Simulation summary

Calculations on the Ba-Bi compound BaBi3 (Pm-3m) with DFT-PBEsol (remark: doubtful) yield a mean magnitude of the group velocity on the Fermi surface of 7.301 10⁵ m/s.
Calculations on the sodium strontium copper fluoride NaSrCuF6 (P312) with PBEsol+DMFT yield a maximum dynamically screened moment of a d shell in the paramagnetic state of 1.793 μB and a maximum instantaneous local moment of a d shell of 1.841 μB.
With DFT-PBEsol, we obtain for the (110) facet of gold bismuth oxide AuBiO2 (P2_1/m) (d_slab = 9.2 Å) a calculated minimum vertical band gap of 1.198 eV.
Calculations on ZrNbSe3Te (Pm) with rVV10 yield a bulk elastic modulus of 38 GPa.
With DFT-HSE06, we obtain for neutral Sr_Ga in Sr-Pt-Ga compound SrPt3Ga2 (P6/mmm) (vs. pure elements, 36 atoms/cell) (remark: doubtful: it includes the strain energy of another functional's geometry) a formation energy E_f of 3.19 eV.
With MS-PBEl, we obtain for Sc4Si2N (I4/mmm) a density of states within about 0.4 eV of the Fermi energy of 0.642 states/eV per atom.
With DFT-HSE06, we obtain for Cd_In in Mg-Sc-In compound MgSc2In (Cmcm) (1 in every 12 substituted) a substitution energy E_sub of 0.60 eV.
With DFT-HSE06, we obtain for the (100) surface of α-YSF (P4/nmm) (20.5 Å film) a calculated minimum vertical band gap of 2.457 eV.